Within r2SCAN+D3(BJ), Ba2S5Se (C2) (remark: doubtful: it includes the strain energy of another functional's geometry) is found to have an enthalpy of mixing ΔH_mix from the Aea2 end members BaS3 and BaSe3 of -4.899 meV atom⁻¹.